formula  symmetry  case  functional  remark  result  expt.
NaZnZr2F11  C2/m  -  DFT-r2SCAN  -  energy above the ground-state hull 4 meV per atom; energy of cohesion 5.21 eV atom⁻¹; ρ 3.74 g cm⁻³  -
SrRh4Si3  P4/mmm  -  DFT-r2SCAN  -  dω/dP of the highest-frequency phonon 2.8 cm-1/GPa; mode Grüneisen parameter γ of the highest optical phonon 0.71; minimum mode Grüneisen parameter for frequencies at or above 50 cm-1 0.61; bulk modulus 96 GPa  -
Ag2HgSnSe4  Pmn21  holes  r2SCAN with spin–orbit coupling  The undoped crystal's own electrons and holes change the coefficient by 10 μV/K or more up to 10¹⁹ per cm³ at 300 K, up to 10²⁰ at 600 K and up to 10²⁰ at 900 K, and the second set's often at heavier doping and lower temperature too. Those values, of which some even have their sign reversed, hang on the gap, and on giving electrons and holes the same relaxation time. r2SCAN usually makes a gap too narrow. HSE06 gives these bands a gap of 0.41 eV  maximum PF/τ at 300 K with a Seebeck coefficient of at least 100 μV/K in magnitude 4.0 ×10¹⁰ W/(m K² s); maximum PF/τ at 600 K with a Seebeck coefficient of at least 100 μV/K in magnitude 17 ×10¹⁰ W/(m K² s)  -
tetragonal Ca3SnTe4  P4/mmm  electrons  r2SCAN with spin–orbit coupling  The undoped crystal's own electrons and holes change the coefficient by 10 μV/K or more up to 10¹⁸ per cm³ at 900 K, and the second set's often at heavier doping and lower temperature too. Those values hang on the gap, and on giving electrons and holes the same relaxation time. r2SCAN usually makes a gap too narrow. HSE06 gives these bands a gap of 0.86 eV  maximum PF/τ at 300 K with a Seebeck coefficient of at least 100 μV/K in magnitude 8.2 ×10¹⁰ W/(m K² s); maximum PF/τ at 600 K with a Seebeck coefficient of at least 100 μV/K in magnitude 44 ×10¹⁰ W/(m K² s)  -
MgPd2PtO6  Cmmm  -  DFT-r2SCAN  -  mean Mg on-site force constant 88 N/m; mean Pd on-site force constant 535 N/m; mean Pt on-site force constant 497 N/m; mean O on-site force constant 261 N/m  -
monoclinic magnesium molybdate  C2/c  -  r2SCAN and r2SCAN+rVV10  -  static k value 10.4  MgMoO4 (C2/m): static permittivity 7.07 (ceramic, microwave frequency)
monoclinic BiLaO3  C2/c  -  DFT-r2SCAN  -  theoretical energy band gap 3.56 eV  -
breathing pyrochlore Cr4CuInS8  -  -  DFT-r2SCAN  -  phonon cut-off frequency ν_max 407 1/cm; DOS-weighted average phonon frequency ωav 244 1/cm; Debye temperature ΘD based on the mean phonon frequency ⟨ω⟩ 467 K; largest frequency gap in the phonon band structure 0 1/cm; energy of zero-point lattice vibrations 45.3 meV per atom; specific isochoric heat capacity cv at T = 298 K 0.478 J g⁻¹ K⁻¹  -
orthorhombic InS4ScZn  Imma  T = 600 K  DFT-r2SCAN  -  κph ∥ a 2.9 W/mK; κL along b 2.5 W/mK; lattice thermal conductivity κl in the c direction 2.6 W/mK  -
tetragonal Cs2O12SrV4  P4/mmm  holes  HSE06 with spin–orbit coupling  -  maximum S²σ/τ at 300 K 7.3 ×10¹⁰ W/(m K² s); maximum S²σ/τ at 600 K 17 ×10¹⁰ W/(m K² s); maximum S²σ/τ at 900 K 27 ×10¹⁰ W/(m K² s)  -
monoclinic Bi6O16P2Zr  C2  -  DFT-r2SCAN  -  spontaneous electric polarisation (Ps) 29.3 μC cm⁻²; upper-bound estimate of the polarization reversal barrier Eb 17.5 meV per atom; upper bound to the double-well depth of the polar distortion 17.5 meV per atom; upper limit on the intrinsic ferroelectric switching field Esw 10.9 MV/cm; E_nonpolar − E_polar 17.5 meV per atom  -
orthorhombic N4SiSnZn2  Pmn21  holes  HSE06 with spin–orbit coupling  -  600 K Seebeck coefficient when doped to 1e+18 carriers per cubic centimeter 701 μV K⁻¹; 600 K Seebeck coefficient when doped to 1e+19 carriers per cubic centimeter 503 μV K⁻¹; 600 K Seebeck coefficient when doped to 1e+20 carriers per cubic centimeter 307 μV K⁻¹; 600 K Seebeck coefficient when doped to 1e+21 carriers per cubic centimeter 126 μV K⁻¹  -
CdZn3Se4  P-43m  -  DFT-r2SCAN  -  mean static relative permittivity εs 9.8; mean energy ⟨ħω⟩ of the polar phonon modes 29 meV; ⟨ħω_ph⟩ 18 meV  -
Yb4Mg4Fe3H22  P-43m  -  HSE06 with spin–orbit coupling  -  900 K conductivity-to-relaxation-time ratio (undoped) 0.016 ×10¹⁸ per Ω m s  -
LiYMo2O8  P-1  -  DFT-r2SCAN  -  static k value 12.0  -
tetragonal CuGa3La  I4mm  -  DFT-r2SCAN  without LO-TO splitting  highest phonon wavenumber at q = 0 (without LO–TO splitting) 221 1/cm  -